Formula; Case; Method; Remark; Log10 of the uptake rate on NiSi(010) over that on SiO2 (250 °C); Log10 of the uptake rate on NiSi(010) over that on SiO2 (400 °C); Log10 of the uptake rate on NiSi(010) over that on SiO2 (550 °C)
bare NiSi(010), in the setting Pnma, whose b is the shortest axis versus amorphous SiO2 with 4.1 OH per nm²; initial uptake of MoCl5 with no inhibitor, precursor at 10 Pa; transition-state theory on rev-vdW-DF2//r2SCAN+rVV10 (no better than guessing on published processes); "this method missed its lab check on sticking probabilities; first steps on ideal surfaces, not a film's selectivity; one patch of a glass that a learned potential made; the slab has a lower form; this approach missed its lab check on selectivity; uptake on NiSi(010) may be too high; uptake on SiO2 may be too low"; 2.0; 2.5; 2.8